Crystal & Symmetry & Case & Theory & Adsorption energy of C by RPBE [eV] & Adsorption energy of O by RPBE [eV] & Adsorption energy of C less that of O by RPBE [eV] \\
\hline
triiron silicide (Fe$_{3}$Si) & P6$_{3}$/mmc & (10-10) surface plane & RPBE & 1.88 & 0.11 & 1.77 \\